DFT results

Formula; Symmetry; Case; Theory; Remark; Conduction band minimum below the vacuum level [eV]
KNaPH; P3m1; (11-20) surface, 7.4 Å film; hybrid DFT (HSE06); -; 1.97
orthorhombic In2S3; #36; nanosheet, 1 layer; r2SCAN+D3(BJ); -; 4.73
triclinic K2MnHgCl6(110) slab; #2; 10.8 Å film; GAM; not the ground state; 4.22
orthorhombic SrSnS2(100) slab; #31; 10.4 Å film; HISS; -; 3.11
monoclinic HfTiS4(100) slab; #4; 17.4 Å film; hybrid DFT (HSE06); -; 5.34
trigonal CdGeTeO6(11-20) slab; #149; 10.1 Å film; mBEEF; -; 6.48
tetragonal Cs2HgSnTe4(100) slab; #121; 4.5 Å film; r2SCAN+D3(BJ); -; 3.47
cubic K2NaCrF6(110) slab; #225; 8.8 Å film; HISS; -; 1.76
tetragonal Mg2Zn3S5(100) slab; #119; 3.9 Å film; r2SCAN+D3(BJ); -; 3.05
tetragonal NaTaN2(110) slab; #122; 15.0 Å film; DFT (LDA); -; 3.25
SrIn2SnO6; -; film with its surfaces parallel to the (11-20) planes, about 11 Å thick (on the ordered crystal's own axes); DFT-PBEsol; -; 4.67
KLaSSe; R3m; (11-20) surface, 6.5 Å film; r2SCAN+SOC; -; 2.17
InGaPSb; Cm; (010) surface, 10.6 Å film; PBEsol+D3; -; 3.99
GeAsSe; -; sheet; HISS; -; 3.85
orthorhombic BaCu2HfSe4(100) slab; #23; 12.6 Å film; hybrid DFT (HSE06); -; 3.64
tetragonal PbSnSe2(100) slab; #129; 8.5 Å film; DFT (r2SCAN); -; 3.61